Calculated properties

Q: What does r2SCAN meta-GGA give for layered hexagonal AlN (constrained planar) with 50% of the cations replaced by Sc in complete columns along the c axis (stress-free, Al24Sc24N48 cell) (remark: not checked against measurements)?
A: The relative energy (wurtzite phase = 0) is 50.1 meV per formula unit.

Task: estimate the r2SCAN meta-GGA result for Lu-doped rocksalt GaN with 33.3% of the cation sites substituted (stress-free, one quasi-random Ga32Lu16N48 cell) (remark: the same calculation in r2SCAN+rVV10 missed its lab check).
Answer: relative energy (wurtzite phase = 0) 458.4 meV per formula unit

Task: estimate the DFT-LDA result for scandium-doped zinc blende GaN, 33.3 at.% on the cation sublattice (stress-free, one quasi-random Ga32Sc16N48 cell) (remark: not checked against measurements).
Answer: relative energy (wurtzite phase = 0) 26.7 meV per formula unit

Task: estimate the HSE06 on r2SCAN+rVV10 geometries result for AlN in the flat-layer P6_3/mmc-type hexagonal structure (planarity imposed), with Zn on 25% and Ta on 12.5% of cation sites (stress-free, one quasi-random Al30Zn12Ta6N48 cell) (remark: not checked against measurements).
Answer: relative energy (wurtzite phase = 0) 159.6 meV per formula unit

Task: estimate the r2SCAN meta-GGA result for rock salt AlN with Mg on 2.08% of the cation sites and O on 2.08% of the anion sites (stress-free, one quasi-random Al47MgN47O cell) (remark: the same calculation in r2SCAN+rVV10 missed its lab check).
Answer: relative energy (wurtzite phase = 0) 330.0 meV per formula unit

Q: What does DFT-LDA give for boron-doped zinc blende AlN, 12.5 at.% on the cation sublattice (stress-free, one quasi-random Al42B6N48 cell) (remark: not checked against measurements)?
A: The relative energy (wurtzite phase = 0) is 36.7 meV per formula unit.

Q: What does DFT-LDA give for rock salt AlN with Sc on 41.7% of the cation sites (stress-free, one quasi-random Al28Sc20N48 cell) (remark: the same calculation in r2SCAN+rVV10 missed its lab check)?
A: The relative energy (wurtzite phase = 0) is -51.7 meV per formula unit.

Task: estimate the r2SCAN+rVV10 result for Nd-doped rocksalt GaN with 4.17% of the cation sites substituted (stress-free, one quasi-random Ga46Nd2N48 cell) (remark: this method missed its lab check).
Answer: relative energy (wurtzite phase = 0) 847.3 meV per formula unit

Task: estimate the DFT-LDA result for NaCl-type ZnO with 4.17% Na and 4.17% Sc substitution on the cation sublattice (stress-free, one quasi-random Zn44Na2Sc2O48 cell) (remark: the same calculation in r2SCAN+rVV10 missed its lab check).
Answer: relative energy (wurtzite phase = 0) 150.4 meV per formula unit

Task: estimate the HSE06 on r2SCAN+rVV10 geometries result for ZB AlN:Mg,O (8.33% of cations replaced by Mg, 8.33% of anions by O) (stress-free, one quasi-random Al44Mg4N44O4 cell) (remark: not checked against measurements).
Answer: relative energy (wurtzite phase = 0) 47.5 meV per formula unit

Q: What does DFT-LDA give for layered hexagonal (held flat) AlN with Mg on 12.5% of the cation sites and Si on 12.5% of the cation sites (stress-free, one quasi-random Al36Mg6Si6N48 cell) (remark: not checked against measurements)?
A: The relative energy (wurtzite phase = 0) is 179.8 meV per formula unit.

Q: What does r2SCAN meta-GGA give for Er-doped rocksalt GaN with 50% of the cation sites substituted (stress-free, one quasi-random Ga24Er24N48 cell) (remark: the same calculation in r2SCAN+rVV10 missed its lab check)?
A: The relative energy (wurtzite phase = 0) is 271.0 meV per formula unit.

Task: estimate the GGA-PBEsol result for scandium-doped zinc blende GaN, 41.7 at.% on the cation sublattice (stress-free, one quasi-random Ga28Sc20N48 cell) (remark: not checked against measurements).
Answer: relative energy (wurtzite phase = 0) 68.3 meV per formula unit

Q: What does GGA-PBEsol give for lutetium-doped zinc blende Al$_{0.83}$Sc$_{0.17}$N, 12.5 at.% on the cation sublattice (stress-free, one quasi-random Al34Sc8Lu6N48 cell) (remark: not checked against measurements)?
A: The relative energy (wurtzite phase = 0) is 95.6 meV per formula unit.

Task: estimate the GGA-PBEsol result for ZnO in the flat-layer P6_3/mmc-type hexagonal structure (planarity imposed), 25% of cation sites occupied by Cd (stress-free, one quasi-random Zn36Cd12O48 cell) (remark: not checked against measurements).
Answer: relative energy (wurtzite phase = 0) 107.3 meV per formula unit

Q: What does DFT-LDA give for GaN in the flat-layer P6_3/mmc-type hexagonal structure (planarity imposed), 50% of cation sites occupied by Gd (stress-free, one quasi-random Ga24Gd24N48 cell) (remark: not checked against measurements)?
A: The relative energy (wurtzite phase = 0) is 157.6 meV per formula unit.

Q: What does DFT-LDA give for layered hexagonal (held flat) Al0.75Sc0.25N with Lu on 2.08% of the cation sites (stress-free, one quasi-random Al35Sc12LuN48 cell) (remark: not checked against measurements)?
A: The relative energy (wurtzite phase = 0) is 67.4 meV per formula unit.

Task: estimate the r2SCAN+rVV10 result for zinc blende ZnO with Be on 25% of the cation sites (stress-free, one quasi-random Zn36Be12O48 cell) (remark: not checked against measurements).
Answer: relative energy (wurtzite phase = 0) 12.4 meV per formula unit

Task: estimate the DFT-LDA result for layered hexagonal (held flat) AlN with Zn on 4.17% of the cation sites and Ti on 4.17% of the cation sites (stress-free, one quasi-random Al44Zn2Ti2N48 cell) (remark: not checked against measurements).
Answer: relative energy (wurtzite phase = 0) 163.0 meV per formula unit

Q: What does r2SCAN+rVV10 give for sphalerite-type GaN with Sr and Ti occupying 12.5% and 12.5% of the cation sublattice, respectively (stress-free, one quasi-random Ga36Sr6Ti6N48 cell) (remark: not checked against measurements; sensitive to the k-mesh or electronic state)?
A: The relative energy (wurtzite phase = 0) is 24.3 meV per formula unit.

Task: estimate the GGA-PBEsol result for vacancy-compensated Zr-doped zinc-blende Al$_{0.75}$Sc$_{0.25}$N (Zr on 6.25% and vacancies on 2.08% of cation sites) (stress-free, one quasi-random Al32Sc12Zr3N48 cell) (remark: not checked against measurements).
Answer: relative energy (wurtzite phase = 0) 129.0 meV per formula unit

Task: estimate the HSE06 on r2SCAN+rVV10 geometries result for rock salt Zn0.67Mg0.33O with uncompensated vacancies on 6.25% of the O sites (stress-free, one quasi-random Zn32Mg16O45 cell) (remark: the same calculation in r2SCAN+rVV10 missed its lab check).
Answer: relative energy (wurtzite phase = 0) 134.5 meV per formula unit

Q: What does r2SCAN meta-GGA give for Al$_{0.75}$Sc$_{0.25}$N in the flat-layer P6_3/mmc-type hexagonal structure (planarity imposed), 2.08% of cation sites occupied by In (stress-free, one quasi-random Al35Sc12InN48 cell) (remark: not checked against measurements)?
A: The relative energy (wurtzite phase = 0) is 135.1 meV per formula unit.

Task: estimate the HSE06 on r2SCAN+rVV10 geometries result for ytterbium-doped zinc blende GaN, 33.3 at.% on the cation sublattice (stress-free, one quasi-random Ga32Yb16N48 cell) (remark: not checked against measurements).
Answer: relative energy (wurtzite phase = 0) 72.5 meV per formula unit